Calculated properties

crystal & system & method & remark & percentage contribution of nitrogen to the conduction band minimum (CBM) [%] & Ec(minority spin) − Ec(majority spin) [eV] \\
\hline
3C-SiC:N (F-43m, 1.56% of Si sites, [N] = 7.6×10²⁰ cm⁻³) & periodic impurity array (q = 0), undoped r2SCAN latt. params., site sym. 3m, w/o SOC & TASK on r2SCAN geometries & not checked against measurements & 2.1 & -0.035 \\